Compound; Space group; Case; Theory; Remark; Result
Nb2Te; C2/m; (001) facet, d_slab = 9.5 Å; hybrid DFT (HSE06); -; calculated VBM–CBM gap 0.00 eV
InAl3As3Sb; R3m; (11-20) facet, d_slab = 6.3 Å; SCAN+rVV10; doubtful: it includes the strain energy of another functional's geometry; γ_surf 0.80 J m⁻²